Within PBE+U, ordered Ba₀.₇₅Ca₀.₂₅CrO₃ (P1) is found to have a cell parameter a of 5.589 angstrom, a unit-cell parameter b of 5.603 angstrom and a c of 7.872 angstrom.
AlInO₃ (P6₃/mmc) (at 3 GPa) was studied in PBEsol, where its cell parameter a equals 3.240 angstrom, its c equals 11.85 angstrom, its mass per unit volume equals 5.853 g/cc, its mean nearest-neighbour distance equals 1.931 angstrom, its d_min(O–first shell) equals 1.870 angstrom and its longest O–neighbour distance in the first coordination sphere equals 1.874 angstrom.